| formula | symmetry | system | functional | remark | result | measured |
|---|---|---|---|---|---|---|
| Rb2CaCdBr6 | Fm-3m | - | r2SCAN+rVV10 | - | ρ 3.91 g cm⁻³; energy relative to competing phases 47 meV/atom; cohesive energy (E_coh) 3.20 eV atom⁻¹ | - |
| CaMgMnBi2 | P-3m1 | - | HSE06 | - | maximum on-site magnetic moment 4.54 μ_B; magnetization 0.00 T; ferromagnetic stabilization energy relative to the lowest competing magnetic order -128 meV per magnetic atom | - |
| LiCr(BF4)F2 | P-1 | - | r2SCAN+U | - | theoretical minimum direct energy gap 2.90 eV | - |
| CaSnS2 | Cmcm | - | r2SCAN+rVV10 | - | net spin moment 0.0 μB per atom | - |
| Pb3BeO4 | P-3 | - | HSE06 | - | theoretical minimum direct energy gap 3.57 eV; ρ 8.06 g cm⁻³; energy relative to competing phases 37 meV/atom | - |
| BaCuScSe3 | Cmcm | - | r2SCAN | - | clamped-ion permittivity ε_∞ computed with the r2SCAN functional 7.70 | - |
| AcBC2N2 | P-1 | - | r2SCAN | - | theoretical band gap 0.7 eV | - |
| BaSrMn2As4 | Amm2 | - | r2SCAN | - | maximum on-site magnetic moment 3.97 μ_B; magnetization 0.00 T; ferromagnetic stabilization energy relative to the lowest competing magnetic order -435 meV per magnetic atom | - |
| SnH4 | I41/a | - | HSE06 | - | theoretical minimum direct energy gap 6.60 eV | - |
| Rb2MnVF6 | Fm-3m | - | r2SCAN+U | - | ρ 4.34 g cm⁻³; energy relative to competing phases 2 meV/atom | - |
| Ba2NiIrO6 | C2/m | - | PBE | - | ρ 7.50 g cm⁻³; energy relative to competing phases 25 meV/atom; cohesive energy (E_coh) 5.09 eV atom⁻¹; electronic DOS g(E_F) 0.20 per eV per atom | - |
| Gd6Ag2Au | P-62m | - | r2SCAN | - | ρ 8.91 g cm⁻³; cohesive energy (E_coh) 4.01 eV atom⁻¹; electronic DOS g(E_F) 0.83 per eV per atom | - |
| Gd6SiSb2 | P-62m | - | PBE | - | formation energy from the elements -0.8 eV atom⁻¹ | - |
| ZrFe2Si2 | I4/mmm | no spin | r2SCAN | - | ρ 6.34 g cm⁻³; cohesive energy (E_coh) 5.35 eV atom⁻¹; electronic DOS g(E_F) 0.516 per eV per atom | - |
| Ca2CuUO6 | P2/m | - | r2SCAN+U | - | net spin moment 0.0 μB per atom | - |
| FeSnSe2 | P21/m | - | PBE | - | magnetization 0.00 T; modulus of the electron spin polarization P(E_F) 0.0 % | - |
| Mn2Ir3(CN)7 | Cm | - | r2SCAN | - | mean atomic volume 14 A^3/atom | - |
| CaNiF6 | R-3 | - | r2SCAN+U | - | formation energy from the elements -2.6 eV atom⁻¹ | - |
| K7Ni4S2F7 | Cmmm | - | r2SCAN | the magnetic order is undecided | net spin moment 0.1 μB per atom | - |
| FeOs3 | P63/mmc | - | r2SCAN | - | ρ 19.53 g cm⁻³; cohesive energy (E_coh) 7.13 eV atom⁻¹; electronic DOS g(E_F) 0.655 per eV per atom | - |
| zinc-blende CdS | F-43m | - | HSE06 | - | theoretical minimum direct energy gap 2.11 eV | band gap = 2.42 eV (sphalerite, 298 K) |
| (C4H4N2)(C2I2) | C2/m | - | r2SCAN+D4 | - | ρ 2.68 g cm⁻³; energy relative to competing phases 529 meV/atom | - |
| KBO2 | R3 | - | PBE | - | formation energy from the elements -2.2 eV atom⁻¹ | KBO2 (R-3c): formation enthalpy = -981.6 kJ/mol, or -2.543 eV/atom (298.15 K) |
| WOCl3 | P42/n | - | r2SCAN+rVV10 | - | net spin moment 0.0 μB per atom | - |
| ThCr2Si2-type PrCo2Si2 | I4/mmm | - | PBE | - | mean atomic volume 16 A^3/atom | - |
| NaLi2Be2H7 | I4/mmm | - | r2SCAN | - | ρ 1.19 g cm⁻³; energy relative to competing phases 142 meV/atom; cohesive energy (E_coh) 2.52 eV atom⁻¹ | - |
| ordered ZrI0.5Br0.5Cl | P-1 | - | HSE06 | - | theoretical band gap 1.1 eV | - |
| Li3Ni2RuO6 | C2/m | - | r2SCAN | - | ρ 5.19 g cm⁻³; energy relative to competing phases -8 meV/atom; cohesive energy (E_coh) 4.72 eV atom⁻¹ | - |
| Na2Se | P-62m | - | HSE06 | - | theoretical band gap 2.4 eV | - |
| W2InC | P63/mmc | - | r2SCAN | - | mean atomic volume 15 A^3/atom | - |
| BaGe2P2 | I41/amd | - | r2SCAN | - | G-modulus 38 GPa; tensile modulus 92 GPa | - |
| tetragonal Rb2TeI6 | - | - | r2SCAN+rVV10 | - | ρ 4.59 g cm⁻³; energy relative to competing phases -57 meV/atom; cohesive energy (E_coh) 2.32 eV atom⁻¹ | - |